(111) face of silicon with every top atom singly terminated by hydrogen and a subsequent HCl loading of 1.7 nm⁻², recoil ejection of H from the surface, kick along the outward normal to the H atom, which has 1 H-Si bond to the surface and is outermost, 1.15 nm² cell at 0 K; r2SCAN (remark: this method missed its lab check on differences between elements' cohesive energies); single-point removal energy of neutral H with no geometry optimization 3.65 eV
β-Si$_{3}$N$_{4}$ (P6$_{3}$/m), Rh interstitial defect ($\mathrm{Rh_{i}}$), charge -2, spin 1/2, about C3h symmetry, nucleus: N with 3 Si at 1.73 to 1.78 Å and 1 Rh at 2.55 Å, 2.55 Å from the atom with the most spin, mean of 3 alike; r2SCAN on HSE06 geometries (remark: this charge is never the stable one; in a test radical the isotropic part was over 25% off the all-electron value); a$_{iso}$(¹⁴N) 17.2 MHz; ¹⁴N anisotropic hyperfine constant b (A∥ = a + 2b) 2.79 MHz
aqueous oxidation of the Si-H bond of Si-H at a corner of a ten-atom cage cut from silicon and capped with H, as on a (111) face (a cluster model of silicon) by H2O2 with F⁻, 3 further explicit waters, etchant at 1 mol/L, its parts already together, multistep oxidation; PBE0-D3(BJ)/SMD//B3LYP-D4 (remark: this method missed its lab check); Gibbs energy of activation at 25 °C taken as the largest increase from the reactants or any preceding minimum 115.2 kJ/mol; log10 of the per-bond transition state theory rate in s⁻¹ at 25 °C with 1 M preformed etchant complex -7.4
polar orthorhombic HfO$_{2}$ (space group 29) with cation-site Mg at 6.25% and compensating O vacancies on 3.12% of the O sublattice, (111) film at 0% biaxial strain, one quasi-random Hf30Mg2O62 cell, uniform polarization reversal with oxygen crossing the cation planes, through Pbcm; PBEsol (remark: the same calculation in r2SCAN+rVV10 missed its lab check; real films switch at far lower fields); homogeneous-switching coercive field from the path's steepest slope, forward 21.4 MV/cm; ideal coercive field from the steepest point of the switching energy profile, backward 18.0 MV/cm
hydroxylated wurtzite ZnO(0001) with a bridging OH density of 5.6 × 10¹⁴ cm⁻², O atom (bonded to C, and to Zn of the surface; accepting an H bond from O) of intact adsorbed CO, coverage 0.92 per nm²; r2SCAN on r2SCAN+rVV10 geometries (remark: the slab has an unscreened polarization field; a bond of the surface opens); net Bader charge of the oxygen atom in the ground state -1.26 e; O Bader charge (core-hole state, incl. hole charge) -0.75 e; Bader electrons gained by the adsorbate upon core-hole creation (overestimates the charge transfer) 0.52
clean GaN(10$\bar{1}$0), Cl atom (bonded to Al) of intact adsorbed AlCl3, coverage 1.01 per nm²; PBEsol ΔSCF on r2SCAN+rVV10 geometries (remark: not checked against measurements; at best metastable, as a reacted form is lower); E$_{B}$(Cl 2p3/2) − E$_{B}$(Cl 2p3/2, Cl bonded to Al in AlCl$_{3}$ gas) -2.35 eV
dehydrated amorphous SiO$_{2}$ with strained, exposed Si sites and 1.4 free OH/nm², C atom (bonded to 2 H and 2 C; C-C 1.52 to 1.54 Å) of intact adsorbed (benzene)(1,3-cyclohexadiene)ruthenium, coverage 0.69 per nm²; r2SCAN ΔSCF on r2SCAN+rVV10 geometries (remark: not checked against measurements; one small patch, and a learned potential made the glass; the surface is metastable, as it has a lower form); core-level C 1s binding-energy shift (relative to C bonded to 2 H and 2 C in gaseous Ru(C6H6)(chd)) 1.10 eV; initial-state part of the C 1s shift (relative to C bonded to 2 H and 2 C in gaseous Ru(C6H6)(chd)) 1.79 eV; final-state (screening) part of the C 1s shift (relative to C bonded to 2 H and 2 C in gaseous Ru(C6H6)(chd)) -0.69 eV
amorphous In-Ga-O with In:Ga = 1:1, O atom (bonded to 2 In and 2 Ga at 1.82 to 2.20 Å), defect-free, quenched sample 8; r2SCAN (remark: such values missed their lab check; a learned potential made the glass); ¹⁷O NMR quadrupolar coupling parameter C_Q -2.11 MHz; quadrupole asymmetry parameter η 0.88
Ga dangling bond with three N back-bonds and added NH$_{2}$ near the SiO$_{2}$ interface on the polar faces of GaN, 0.6 Å into the GaN from interface 1, the Ga face, (0001), of GaN against SiO2; HISS (remark: one site in one model; shallow levels aren't counted; a lower structure may be missing; the passivant also bonds to other atoms; its depth differs with its charge); charge state with minimum formation energy at the GaN VBM 2 e; charge state with the lowest formation energy for E$_{F}$ at the CBM of GaN 0.00 e
lone Zn adatom at a step of Al(100) whose edge runs along a close-packed row; transition-state theory on PBEsol with r2SCAN+rVV10's prefactor (remark: the same calculation in r2SCAN+rVV10 missed its lab check on barriers); hop frequency per pathway for crossing the descending step at 25 °C 4.8 s⁻¹; hop frequency per pathway for crossing the descending step at 100 °C 1300 s⁻¹; hop frequency per pathway for crossing the descending step at 250 °C 800000 s⁻¹; hop frequency per pathway for crossing the descending step at 400 °C 2.8e+07 s⁻¹
amorphous In-Ga-Zn oxide (In:Ga:Zn = 2:1:3), Zn atom (bonded to 4 O; 3.21 Å from the defect) at an O vacancy (charge 0; the missing O was bonded to 3 In and 1 Zn; nearest metals In at 2.2 Å, In at 2.3 Å, Zn at 2.4 Å, Zn at 3.2 Å and Zn at 3.2 Å); HSE06 on r2SCAN geometries (remark: such values missed their lab check; a learned potential made the glass; it may ionize in a larger cell; includes a lasting rearrangement of the glass; the sign means little, as η is near 1); ⁶⁷Zn quadrupole coupling C_Q (eQV_zz/h) -13.2 MHz
Ni2Si (Pnma), Ta on Si's site, rich limits set by the pure elements or spontaneous vacancies, ignoring other compounds; RPBE on r2SCAN geometries (remark: not checked against measurements); Ta impurity formation energy in the Ni-rich limit, referenced to bulk Ta 0.01 eV; Ta impurity formation energy in the Si-rich limit, referenced to bulk Ta 1.55 eV